1. Br1 Cl1 Cr2 Te2 (Pmm2, no. 25): r²SCAN+rVV10 highest phonon frequency 301 cm-1, mean phonon frequency 153 cm-1, Debye temperature of the mean phonon frequency 294 K, widest phonon gap 22 cm-1, zero point energy 28.5 meV/atom, isochoric specific heat at 298 K 0.299 J/(g K)
2. Fe1 Ge1 O1 S1 (Pca21, no. 29): r²SCAN highest phonon frequency 658 cm-1, highest longitudinal phonon frequency at gamma 655 cm-1, mean phonon frequency 230 cm-1, Debye temperature of the mean phonon frequency 442 K, widest phonon gap 65 cm-1, zero point energy 42.9 meV/atom